Formula & Space group & System & Theory & Remark & Substitution energy [eV] \\
\hline
LaFeIrSi$_{2}$ & I$\bar{4}$m2, no. 119 & Ca$_{La}$ center, 1 in 5 & HSE06 & doubtful: it includes the strain energy of another functional's geometry & 1.0 \\